First-principles data

With r²SCAN+rVV10, we obtain for SrAs2O4 [C2] an effective mass of electrons along the crystallographic c axis of 0.74 m_0 and a m_e* along b of 2.3 m_0.
With DFT (r2SCAN), we obtain for BaAu2Al3 [C2/m] a calculated bandgap of 0.00 eV.